Simulation summary

Mg3B2N4 (P2/c) by DFT (r2SCAN) → volume 14 Å3/atom
Li₈Ti₅Mn₃Co₈Ge₈ (I4̄3m) by DFT (r2SCAN) → shear modulus of elasticity 87 GPa, E 215 GPa
Be₄SiO₃N₂ (Cmc2₁) by DFT (r2SCAN) → shear modulus of elasticity 170 GPa, E 409 GPa
Cs₂Pt₃Se₄ (Fmmm) by HSEsol → theoretical smallest direct gap 2.37 eV, ρ 7.46 g/cm^3, signed distance to the hull of all other phases (positive above) -37 meV/atom
RuPtP₄ (P2₁) by r2SCAN+rVV10 → ρ 7.58 g/cm^3, signed distance to the hull of all other phases (positive above) 76 meV/atom, E_coh 5.17 eV/atom
GeSiO₄ (I4̄) by hybrid DFT (HSE06) → theoretical smallest direct gap 6.87 eV
nickel(II) oxide (P6₃/mmc) by hybrid DFT (HSE06) → net magnetization 0.0 Bohr magnetons per atom
CoNi₂P (C2) by r2SCAN+rVV10 → volume 11 Å3/atom
Nb₃S₄ (P6₃/m), reaction: anode_Li by the RPA on a reaction (on r2SCAN's orbitals) → RPA-calculated mean Li half-cell voltage on discharge to 0.05 V 1.22 V
Ni₃TiO₅ (P3̄) by r2SCAN+U → volume 10 Å3/atom
Cd4MnFe4Al6S20 (C2) by DFT (r2SCAN) → shear modulus of elasticity 21 GPa, E 53 GPa
ScTiOsO₆ (P321) by r2SCAN+U → formation energy from the elements -2.7 eV/atom
AlGeSe (R3̄m) by DFT (r2SCAN) → high-frequency dielectric constant ε∞ (r2SCAN) 7.56
indium vanadate (Pbcn) by DFT (r2SCAN) → net magnetization 0.0 Bohr magnetons per atom
HgC₄F₆ (P1̄) by hybrid DFT (HSE06) → theoretical VBM–CBM gap 5.0 eV
V₃NiSb₅ (Pm) by r2SCAN+rVV10 → net magnetization 0.0 Bohr magnetons per atom
Bi2Te3 (Immm) by r2SCAN+rVV10 → formation energy from the elements -0.2 eV/atom; vs expt.: Bi2Te3 (R-3m): formation enthalpy = -77.4 kJ/mol (298 K)
CoGaNbO₆ (P2₁/c) by r2SCAN+U → net magnetization 0.0 Bohr magnetons per atom
Sc₄Fe₇Si (P3̄m1) by DFT (r2SCAN) → maximum on-site magnetic moment 2.68 μB, magnetisation μ0M 0.00 T, magnitude of the spin polarization at the Fermi level 0.00 %, E(lowest non-FM order) − E(FM) -26 meV per magnetic atom
orthorhombic tellurium hexafluoride by hybrid DFT (HSE06) → theoretical VBM–CBM gap 7.2 eV
Pd3Si (Pnma) by DFT (r2SCAN) → volume 15 Å3/atom
tin carbide (P3̄m1) by r2SCAN+rVV10 → ρ 4.73 g/cm^3, signed distance to the hull of all other phases (positive above) 64 meV/atom, E_coh 5.52 eV/atom, density of states at the Fermi level 0.15 per eV per atom
CuBeO₂ (P4₂/mmc) by r2SCANh → net magnetization 0.0 Bohr magnetons per atom
SrSc₂IrO₆ (P1) by DFT (r2SCAN) (remark: the magnetic order is undecided) → maximum on-site magnetic moment 0.76 μB, magnetisation μ0M 0.00 T, magnitude of the spin polarization at the Fermi level 0.00 %, E(lowest non-FM order) − E(FM) -3 meV per magnetic atom